DFT results

Task: estimate the HSE06+D3 result for orthorhombic ZrS<sub>3</sub> (zirconium trisulfide) (Cmcm) (at 3 GPa).
Answer: d<sub>max</sub> from Zr to its first coordination shell 2.666 Å and volumetric change -7.300 %

Q: What does PET-OMAD-S (machine-learned potential) give for monoclinic ordered Sc<sub>0.75</sub>Al<sub>0.25</sub>N (P2/m) (+1.5% biaxial strain in the (100) plane)?
A: The E<sub>strained</sub> − E<sub>unstrained</sub> is 6.443 meV atom⁻¹ and the mean biaxial stress (tension positive) is 6.422 GPa.

Task: estimate the PBEsol result for monoclinic La<sub>2</sub>YLi<sub>3</sub>O<sub>6</sub> (C2/m).
Answer: volumetric mass density 4.038 g cm⁻³, mean NN distance 1.925 Å, cell parameter a 15.47 Å, unit cell dimension b 3.637 Å, c-axis length 7.215 Å and conventional-cell β 101.5 degrees

Task: estimate the PBEsol+DMFT result for Co5GaAl4 (P4/mmm).
Answer: maximum long-time d-shell magnetic moment in the paramagnetic phase 0.176 μ_B, largest instantaneous d-electron local moment 1.342 μ_B and QP mass enhancement 1.423